Calculated properties

C7RuSi4V20 (space group Cm, No. 8), spin polarisation off; r²SCAN; volume 11.1 Å³/atom
Cu3InO6 (space group Cmmm, No. 65); r2SCAN+rVV10; shear modulus 76 GPa; Young's modulus 202 GPa
In2Tm13(20-1) surface (space group C2/m, No. 12); r²SCAN; work function 3.11 eV
CHf2Se (space group P63/mmc, No. 194); r2SCAN+rVV10; bulk modulus 173 GPa
wurtzite-derived N3PZn2; the study of doping limits (r2SCAN, against HSE06's band edges); n-type doping limit below the conduction-band bottom 0.739 eV; p-type doping limit above the valence-band top 0.47 eV
I3RuTh3 (space group P21/m, No. 11); r2SCAN+rVV10; energy of formation -0.97 eV/atom
BaNiO6SrW (space group F-43m, No. 216), wavelength: 589; HSE06 with independent particles, at 589 nm; refractive index at 589 nm, if that lies below the direct gap, on HSE06's bands 2.16; birefringence at 589 nm, if that lies below the direct gap, on HSE06's bands 0.000
Ba8CdO24Zn15 (space group Fmm2, No. 42); r2SCANh; volume 13.4 Å³/atom
Ba7Mo4N16Sr5 (space group P21, No. 4), Sb(Mo) center; the study of a defect (r2SCAN, against HSE06's band edges); defect's formation energy in mid-gap, under the growth that favours it 4.36 eV
NaLaSe2 (space group R-3m); G0W0@r2SCAN (with r2SCAN's spin-orbit coupling added); computed least direct gap by G0W0 with spin-orbit coupling 3.90 eV; computed excess of the least direct gap over the band gap by G0W0 with spin-orbit coupling 0.63 eV
Al24O48TiY7 (space group C2, No. 5); r²SCAN; energy of formation -3.41 eV/atom
Mn3Ru(041) surface (space group Cmcm, No. 63); r²SCAN; surface energy 2.03 J/m2
wurtzite-derived orthorhombic N2SnZn (space group Pna21, No. 33); r²SCAN; density 6.53 g/cm³; energy above competing phases -69 meV/atom; cohesive energy 3.64 eV/atom
HgC2NH8Br3 (space group P21/m, No. 11); r2SCAN+rVV10; net moment 0.00 μB/atom
O32TaTi15 (space group P-4m2, No. 115); r2SCANh; volume 11.4 Å³/atom
Ta5Se2 (space group I4/mmm); optB86b-vdW; net moment 0.00 μB/atom
CaP2Rh2 (space group I4/mmm, No. 139); r²SCAN; elongation of the equilibrium shape 1; flatness of the equilibrium shape 1.36; mean surface energy of the equilibrium shape 0.90 J/m²; formation energy of a 5 nm particle -0.950 eV per atom; sphericity of the equilibrium shape 0.92
CoFeZr (space group Imma, No. 74), pair: Co Fe; PET-OMATPES, in a cluster expansion on structures that the potential relaxed and DFT didn't (remark: not scaled to DFT); share of antisites at 1000 K by a learned potential's cluster expansion, scaled to DFT 50 %; ordering energy by a learned potential's cluster expansion, scaled to DFT 8 meV per atom
AgCa3Cu(021) surface (space group Pmc21, No. 26); r2SCAN+rVV10; surface energy 0.77 J/m2
As4BeCdSn2 (space group I-42m, No. 121); r2SCAN+rVV10; density 5.53 g/cm³; energy above competing phases 10 meV/atom; cohesive energy 3.26 eV/atom
Ca2O6TiW (space group P21/c, No. 14); r2SCANh; largest atomic moment 0.69 μB; magnetisation 0.00 T
Cd2Ge2PSb3 (space group C2, No. 5); r2SCAN+rVV10; bulk modulus 55 GPa
NTaZr(001) surface (space group P4/nmm, No. 129), slab: large; RPBE; adsorption energy of H by RPBE 0.27 eV; adsorption energy of N by RPBE 1.28 eV; adsorption energy of H less that of N by RPBE -1.014 eV
CaGa2Te4 (space group Cccm, No. 66); r²SCAN; density 5.13 g/cm³; energy above competing phases 28 meV/atom; cohesive energy 3.22 eV/atom
Pt3Se4 (space group R-3m); r2SCAN+rVV10; volume 20.0 Å³/atom
Cd2SeS (space group P-4m2); r²SCAN; bulk modulus 56 GPa
Be2GeSiP4 (space group I-4); HSE; computed band gap 1.58 eV
AgCaPd2 (space group I4/mmm, No. 139); r²SCAN; shear modulus 34 GPa; Young's modulus 91 GPa
Fe13Ir3(001) surface (space group P4/mmm, No. 123); r²SCAN; surface energy 2.73 J/m2
As2Se3 (space group R-3m); r2SCAN+D4; exfoliation energy 17.5 meV/Å²; exfoliation energy without the dispersion term 5.07 meV/Å²
As7Hg8MoP8 (space group P1, No. 1); r2SCAN+rVV10; density 7.09 g/cm³; energy above competing phases 206 meV/atom; cohesive energy 2.45 eV/atom
ScIn2S4 (space group C2/m); r2SCAN+rVV10; computed band gap 1.92 eV